A two-dimensional structure of MoTe2 (two layers, turned 180°, Te over Te) was studied in rev-vdW-DF2, where its bilayer binding energy equals 0.213 J m-2.
A two-dimensional structure of PbBr2 (two layers, parallel, Br over Pb) was studied in rev-vdW-DF2, where its bilayer binding energy equals 0.161 J m-2.
A two-dimensional structure of SnS2 (two layers, turned 180°, S over Sn) was studied in HSE06+D3(BJ), where its electron affinity equals 5.03 eV.
Mg2Zn2S2SeTe in #1 (2 + 2 superlattice) was studied in DFT-PBE, where its D_calc equals 3.766 g cm⁻³, its average nearest-neighbour interatomic distance equals 2.453 Å, its lattice parameter a equals 6.699 Å, its cell length b equals 7.143 Å, its unit cell dimension c equals 8.294 Å and its Zn–neighbour distance averaged over the 4 closest atoms equals 2.481 Å.
Within SevenNet-0 (machine-learned potential), TiNbRu4Al2 in #123 (1 + 1 superlattice) is found to have a G_VRH of 59.26 GPa, a Young's modulus (Voigt–Reuss–Hill average) of 162.8 GPa, an elastic modulus C11 of 285.6 GPa, an elastic modulus C12 of 172.6 GPa, an elastic modulus C13 of 181.9 GPa and an elastic modulus C33 of 287.9 GPa.
Within rev-vdW-DF2, Sn2Ge2SeSTe2 in #6 (1 + 1 superlattice) is found to have an electron effective mass of 0.35 m_0.
A two-dimensional structure of SnSe2 (two layers, parallel, Se over a deeper Se) was studied in DFT (r2SCAN), where its electron affinity equals 5.32 eV.
H2CaCdO2Cl2 in P3m1 (1 + 1 superlattice) was studied in DFT (r2SCAN), where its electron effective mass equals 0.47 m_0.
Li2SrTaNbO7 in #107 (1 + 1 superlattice) was studied in DFT-PBEsol, where its harmonic mean of the directional hole effective masses equals 1.562 m_0.
Within DFT-PBE, FeCoPtNi in P4/mmm is found to have a lattice parameter a of 3.768 Å, a unit cell dimension c of 7.020 Å, a D_calc of 12.28 g cm⁻³, an average nearest-neighbour interatomic distance of 2.519 Å and a Fe–neighbour distance averaged over the 12 closest atoms of 2.607 Å.
Within PET-MAD-S 1.6 (machine-learned potential), Cd3ZnS2Se2 in Pm is found to have a formation energy from the elements of -0.80 eV atom⁻¹.
Within PBE+D3(BJ), a two-dimensional structure of InTe (two layers, turned 180°, Te over a hollow) is found to have a bilayer binding energy of 0.310 J m-2.
Within MACE-MPA-0 (machine-learned potential), SrCd2As2 in #164 is found to have a cell volume per atom of 26.5 Å^3/atom.
A sheet of VTe2 (two layers, turned 180°, Te over Te) was studied in rev-vdW-DF2, where its electron affinity equals 5.18 eV.
cubic perovskite LaScO3 was studied in DFT-PBE, where its harmonic mean of the directional hole effective masses equals 0.739 m_0.
When GaN (F-43m) is measured, the electron mass is 0.15 m_e (zincblende). zinc-blende GaN was studied in DFT (r2SCAN), where its electron effective mass equals 0.17 m_0.
Within HSE06@PBE, a two-dimensional structure of Ga2TeSe (remark: doubtful) is found to have an electron affinity of 3.85 eV.
Within DFT (LDA), KSnSb in P63mc is found to have a bulk modulus of 26 GPa.
Within DFT-PBEsol, Zr2S3Te in #5 is found to have a formation energy from the elements of -1.00 eV atom⁻¹.
MoWGe2Si2 in #39 (2 + 2 superlattice) was studied in MACE-MPA-0 (machine-learned potential), where its cell volume per atom equals 14.4 Å^3/atom.
IrNi2Cu3 in #156 was studied in DFT (r2SCAN), where its electronic DOS in a window of about ±0.4 eV centered on the Fermi energy equals 0.779 states/eV per atom, its spin polarisation near the Fermi level equals -31.85 % and its largest on-site spin moment equals 0.768 μ_B.
Within DFT (r2SCAN), CdHg2Zn3S6 in Cm is found to have an electron effective mass of 0.13 m_0.
Within DFT (r2SCAN), ZrTiSi2 in #31 (remark: doubtful: it includes the strain energy of another functional's geometry) is found to have a formation energy from the elements of -0.88 eV atom⁻¹.
Within DFT-PBEsol, Ga2O3 in Cmc21 is found to have a harmonic mean of the directional hole effective masses of 2.307 m_0.